3C-SiC (F-43m) with Sb on 3.7% of the C sites (1.8×10²¹ cm⁻³), periodic array of neutral dopants, at the undoped r2SCAN lattice, no spin-orbit coupling / HSE06 on r2SCAN geometries (remark: this method missed its lab check) / calculated ΔEg (undoped host, same electron density, jellium background): -0.076 eV / m*_opt (undoped host + jellium, same electron concentration): 0.363 mₑ / Drude plasma frequency of the pristine host with the same electron concentration and a uniform compensating background: 2.61 eV
3C-SiC (F-43m) with B on 0.926% of the Si sites (4.5×10²⁰ cm⁻³), periodic array of neutral dopants, at the undoped r2SCAN lattice, no spin-orbit coupling / LAK on r2SCAN geometries (remark: the same calculation in HSE06 missed its lab check) / calculated band gap change of the undoped host at the same hole concentration in a jellium background: 0.012 eV / Drude effective mass of the pure host with as many valence-band holes on a homogeneous negative background: 0.687 mₑ / unscreened ħω_p (undoped host, same hole concentration in jellium): 0.948 eV
SnO2 (P42/mnm) with Sb on 6.25% of the Sn sites (1.7×10²¹ cm⁻³), periodic array of neutral dopants, at the undoped r2SCAN lattice, no spin-orbit coupling / TASK on r2SCAN geometries (remark: the same calculation in HSE06 missed its lab check) / calculated ΔEg (undoped host, same electron density, jellium background): -0.030 eV / upward shift of the absorption onset energy (pristine host, same electron density, uniform neutralising background): 1.717 eV / m*_opt (undoped host + jellium, same electron concentration): 0.456 mₑ / Drude plasma frequency of the pristine host with the same electron concentration and a uniform compensating background: 2.28 eV
InAs (space group F-43m) doped with Mg to 1.1×10²¹ cm⁻³ (6.25% substitution of In), neutral dopants in a periodic supercell, lattice constants fixed at the undoped r2SCAN+rVV10 values, without SOC / TASK on r2SCAN geometries (remark: the same calculation in HSE06 missed its lab check) / calculated band gap change of the undoped host at the same hole concentration in a jellium background: 0.024 eV / blue shift of the absorption edge of the undoped host at the same hole concentration in jellium: 0.595 eV / Drude effective mass of the pure host with as many valence-band holes on a homogeneous negative background: 0.490 mₑ / unscreened ħω_p (undoped host, same hole concentration in jellium): 1.77 eV
bulk InAs (F-43m) in which 3.7% of the indium sites are occupied by tin (impurity density 6.6×10²⁰ cm⁻³), neutral dopants in a periodic supercell, lattice constants fixed at the undoped r2SCAN+rVV10 values, without SOC / TASK on r2SCAN geometries (remark: the same calculation in HSE06 missed its lab check) / calculated ΔEg (undoped host, same electron density, jellium background): -0.023 eV
Si3Ge (P-4m2) with Al on 0.694% of the Si sites (2.5×10²⁰ cm⁻³), ordered alloy, periodic array of neutral dopants, site beside 2 Si and 2 Ge, at the undoped r2SCAN lattice, site symmetry mm2, no spin-orbit coupling / LAK on r2SCAN geometries (remark: the same calculation in HSE06 missed its lab check; another form is close in energy, and other methods may prefer it) / calculated band gap change of the undoped host at the same hole concentration in a jellium background: 0.005 eV / Drude effective mass of the pure host with as many valence-band holes on a homogeneous negative background: 0.331 mₑ / unscreened ħω_p (undoped host, same hole concentration in jellium): 1.02 eV
2H-MoSe₂ (P63/mmc) substitutionally doped with rhenium to 3.2×10²⁰ cm⁻³ (2% of the molybdenum sites), layered bulk crystal, periodic neutral dopants, pristine r2SCAN+rVV10 cell, no SOC / r2SCAN on r2SCAN+rVV10 geometries (remark: the same calculation in HSE06 missed its lab check) / calculated ΔEg (undoped host, same electron density, jellium background): -0.001 eV
F-doped InGaZnO₄ (R3m, 1.56% of O sites, 7.7×10²⁰ cm⁻³), crystal with Ga and Zn in separate layers, periodic array of neutral dopants, site beside 1 Ga and 3 Zn, at the undoped r2SCAN lattice, site symmetry 3m, no spin-orbit coupling / DFT-r2SCAN (remark: the same calculation in HSE06 missed its lab check; another form is close in energy, and other methods may prefer it) / calculated ΔEg (undoped host, same electron density, jellium background): -0.001 eV / upward shift of the absorption onset energy (pristine host, same electron density, uniform neutralising background): 1.007 eV / m*_opt (undoped host + jellium, same electron concentration): 0.390 mₑ / Drude plasma frequency of the pristine host with the same electron concentration and a uniform compensating background: 1.65 eV
InAs (F-43m) with Si on 3.12% of the In sites (5.6×10²⁰ cm⁻³), periodic array of neutral dopants, at the undoped r2SCAN+rVV10 lattice, no spin-orbit coupling / LAK on r2SCAN geometries (remark: the same calculation in HSE06 missed its lab check) / calculated ΔEg (undoped host, same electron density, jellium background): -0.007 eV
F-43m 3C-SiC with 0.926% Al occupancy of the Si site (4.5×10²⁰ cm⁻³), without spin-orbit coupling, periodic arrangement of neutral dopant atoms, undoped bulk r2SCAN cell dimensions / LAK on r2SCAN geometries (remark: the same calculation in HSE06 missed its lab check) / calculated band gap change of the undoped host at the same hole concentration in a jellium background: 0.012 eV / Drude effective mass of the pure host with as many valence-band holes on a homogeneous negative background: 0.687 mₑ / unscreened ħω_p (undoped host, same hole concentration in jellium): 0.948 eV
4H-SiC (P63mc) doped with 3.8×10²⁰ cm⁻³ B (0.781% of the Si sublattice), neutral dopants periodically arranged on hexagonal sites (4 C neighbors, symmetry 3m), undoped lattice constants from r2SCAN, SOC omitted / DFT-r2SCAN (remark: the same calculation in HSE06 missed its lab check; another form is close in energy, and other methods may prefer it) / calculated band gap change of the undoped host at the same hole concentration in a jellium background: 0.010 eV / Drude effective mass of the pure host with as many valence-band holes on a homogeneous negative background: 1.19 mₑ / unscreened ħω_p (undoped host, same hole concentration in jellium): 0.662 eV
bulk InAs (F-43m) in which 3.7% of the indium sites are occupied by zinc (impurity density 6.6×10²⁰ cm⁻³), neutral dopants in a periodic supercell, lattice constants fixed at the undoped r2SCAN+rVV10 values, without SOC / TASK on r2SCAN geometries (remark: the same calculation in HSE06 missed its lab check) / calculated band gap change of the undoped host at the same hole concentration in a jellium background: 0.014 eV / blue shift of the absorption edge of the undoped host at the same hole concentration in jellium: 0.416 eV / Drude effective mass of the pure host with as many valence-band holes on a homogeneous negative background: 0.467 mₑ / unscreened ħω_p (undoped host, same hole concentration in jellium): 1.39 eV
2H-MoSe2 (P63/mmc) with As on 1% of the Se sites (3.2×10²⁰ cm⁻³), bulk layered crystal, periodic array of neutral dopants, at the undoped r2SCAN+rVV10 lattice, no spin-orbit coupling / r2SCAN on r2SCAN+rVV10 geometries (remark: the same calculation in HSE06 missed its lab check) / calculated band gap change of the undoped host at the same hole concentration in a jellium background: 0.004 eV / Drude effective mass of the pure host with as many valence-band holes on a homogeneous negative background: 0.963 mₑ / unscreened ħω_p (undoped host, same hole concentration in jellium): 0.680 eV
F-doped SnO₂ (P42/mnm, 1.04% of O sites substituted, 5.7×10²⁰ cm⁻³), without spin-orbit coupling, periodic arrangement of neutral dopant atoms, undoped bulk r2SCAN cell dimensions / DFT-r2SCAN (remark: the same calculation in HSE06 missed its lab check) / calculated ΔEg (undoped host, same electron density, jellium background): -0.003 eV / upward shift of the absorption onset energy (pristine host, same electron density, uniform neutralising background): 1.026 eV / m*_opt (undoped host + jellium, same electron concentration): 0.344 mₑ / Drude plasma frequency of the pristine host with the same electron concentration and a uniform compensating background: 1.52 eV
germanium (space group Fd-3m) substitutionally doped with tellurium to 8.1×10²⁰ atoms/cm³ (1.85 atomic percent), periodic charge-neutral doping, pristine r2SCAN lattice constants, SOC not included, using the L-valley conduction band edge / DFT-r2SCAN (remark: the same calculation in HSE06 missed its lab check; the band edge that is followed isn't the host's outermost in this method) / calculated ΔEg (undoped host, same electron density, jellium background): -0.014 eV
germanium (space group Fd-3m) substitutionally doped with antimony to 8.1×10²⁰ atoms/cm³ (1.85 atomic percent), periodic charge-neutral doping, pristine r2SCAN lattice constants, SOC not included, using the L-valley conduction band edge / LAK on r2SCAN geometries (remark: the same calculation in HSE06 missed its lab check) / calculated ΔEg (undoped host, same electron density, jellium background): -0.008 eV
bulk InAs (F-43m) in which 3.12% of the indium sites are occupied by zinc (impurity density 5.6×10²⁰ cm⁻³), neutral dopants in a periodic supercell, lattice constants fixed at the undoped r2SCAN+rVV10 values, without SOC / TASK on r2SCAN geometries (remark: the same calculation in HSE06 missed its lab check) / calculated band gap change of the undoped host at the same hole concentration in a jellium background: 0.012 eV / blue shift of the absorption edge of the undoped host at the same hole concentration in jellium: 0.376 eV / Drude effective mass of the pure host with as many valence-band holes on a homogeneous negative background: 0.462 mₑ / unscreened ħω_p (undoped host, same hole concentration in jellium): 1.29 eV
2H-MoSe₂ (P63/mmc) substitutionally doped with arsenic to 6.7×10²⁰ cm⁻³ (2.08% of the selenium sites), layered bulk crystal, periodic neutral dopants, pristine r2SCAN+rVV10 cell, no SOC / HSE06 on r2SCAN+rVV10 geometries (remark: this method missed its lab check) / calculated band gap change of the undoped host at the same hole concentration in a jellium background: -0.033 eV
crystalline InGaZnO₄ (R3m) at a substitutional Nb doping level of 1.4×10²¹/cm³ (Ga-site fraction 11.1%), Ga and Zn ordered into separate layers, periodic C1h impurity centers in the neutral charge state, lattice vectors from r2SCAN before doping, SOC off / DFT-r2SCAN (remark: the same calculation in HSE06 missed its lab check; another form is close in energy, and other methods may prefer it) / calculated ΔEg (undoped host, same electron density, jellium background): -0.002 eV / upward shift of the absorption onset energy (pristine host, same electron density, uniform neutralising background): 1.354 eV / m*_opt (undoped host + jellium, same electron concentration): 0.465 mₑ / Drude plasma frequency of the pristine host with the same electron concentration and a uniform compensating background: 2.01 eV
bulk InP (F-43m) in which 3.12% of the phosphorus sites are occupied by tellurium (impurity density 6.1×10²⁰ cm⁻³), neutral dopants in a periodic supercell, lattice constants fixed at the undoped r2SCAN+rVV10 values, without SOC / HSE06 on r2SCAN geometries (remark: this method missed its lab check) / calculated ΔEg (undoped host, same electron density, jellium background): -0.034 eV
2H-WS₂ (P63/mmc) substitutionally doped with tantalum to 5.7×10²⁰ cm⁻³ (3.12% of the tungsten sites), layered bulk crystal, periodic neutral dopants, pristine r2SCAN+rVV10 cell, no SOC / HSE06 on r2SCAN+rVV10 geometries (remark: this method missed its lab check) / calculated band gap change of the undoped host at the same hole concentration in a jellium background: -0.045 eV / Drude effective mass of the pure host with as many valence-band holes on a homogeneous negative background: 0.694 mₑ / unscreened ħω_p (undoped host, same hole concentration in jellium): 1.07 eV
H-doped SnO₂ (P42/mnm, 1.56% of O sites substituted, 8.6×10²⁰ cm⁻³), without spin-orbit coupling, periodic arrangement of neutral dopant atoms, undoped bulk r2SCAN cell dimensions / DFT-r2SCAN (remark: the same calculation in HSE06 missed its lab check) / calculated ΔEg (undoped host, same electron density, jellium background): -0.005 eV / upward shift of the absorption onset energy (pristine host, same electron density, uniform neutralising background): 1.276 eV / m*_opt (undoped host + jellium, same electron concentration): 0.376 mₑ / Drude plasma frequency of the pristine host with the same electron concentration and a uniform compensating background: 1.78 eV
bulk SiGe (F-43m) in which 0.926% of the silicon sites are occupied by aluminum (impurity density 2.2×10²⁰ cm⁻³), long-range-ordered alloy, regularly spaced neutral dopants, constrained to the pristine r2SCAN cell, no SO coupling / TASK on r2SCAN geometries (remark: the same calculation in HSE06 missed its lab check) / calculated band gap change of the undoped host at the same hole concentration in a jellium background: 0.005 eV / Drude effective mass of the pure host with as many valence-band holes on a homogeneous negative background: 0.264 mₑ / unscreened ħω_p (undoped host, same hole concentration in jellium): 1.06 eV
2H-MoS₂ (P63/mmc) substitutionally doped with tantalum to 7.7×10²⁰ cm⁻³ (4.17% of the molybdenum sites), layered bulk crystal, periodic neutral dopants, pristine r2SCAN+rVV10 cell, no SOC / TASK on r2SCAN+rVV10 geometries (remark: the same calculation in HSE06 missed its lab check; the band edge that is followed isn't the host's outermost in this method) / calculated band gap change of the undoped host at the same hole concentration in a jellium background: 0.007 eV
P6₃mc phase of ZnO with 1.39% of its zinc atoms replaced by indium (5.9×10²⁰ cm⁻³), without spin-orbit coupling, periodic arrangement of neutral dopant atoms, undoped bulk r2SCAN cell dimensions / TASK on r2SCAN geometries (remark: the same calculation in HSE06 missed its lab check) / calculated ΔEg (undoped host, same electron density, jellium background): -0.029 eV / upward shift of the absorption onset energy (pristine host, same electron density, uniform neutralising background): 0.857 eV / m*_opt (undoped host + jellium, same electron concentration): 0.397 mₑ / Drude plasma frequency of the pristine host with the same electron concentration and a uniform compensating background: 1.43 eV
P63mc phase of ZnO incorporating 1.2×10²¹ Si atoms per cm³ in place of 2.78% of its Zn atoms, without spin-orbit coupling, periodic arrangement of neutral dopant atoms, undoped bulk r2SCAN cell dimensions / DFT-r2SCAN (remark: the same calculation in HSE06 missed its lab check) / calculated ΔEg (undoped host, same electron density, jellium background): -0.050 eV / upward shift of the absorption onset energy (pristine host, same electron density, uniform neutralising background): 1.854 eV / m*_opt (undoped host + jellium, same electron concentration): 0.565 mₑ / Drude plasma frequency of the pristine host with the same electron concentration and a uniform compensating background: 2.40 eV
tetragonal SnO₂ (P42/mnm) with 3.12% of the O atoms replaced by H (1.7×10²¹ cm⁻³), without spin-orbit coupling, periodic arrangement of neutral dopant atoms, undoped bulk r2SCAN cell dimensions / TASK on r2SCAN geometries (remark: the same calculation in HSE06 missed its lab check) / calculated ΔEg (undoped host, same electron density, jellium background): -0.030 eV / upward shift of the absorption onset energy (pristine host, same electron density, uniform neutralising background): 1.717 eV / m*_opt (undoped host + jellium, same electron concentration): 0.456 mₑ / Drude plasma frequency of the pristine host with the same electron concentration and a uniform compensating background: 2.28 eV
Si3Ge (P-4m2) with P on 3.12% of the Ge sites (3.8×10²⁰ cm⁻³), ordered alloy, periodic array of neutral dopants, at the undoped r2SCAN lattice, no spin-orbit coupling / DFT-r2SCAN (remark: the same calculation in HSE06 missed its lab check) / calculated ΔEg (undoped host, same electron density, jellium background): 0.000 eV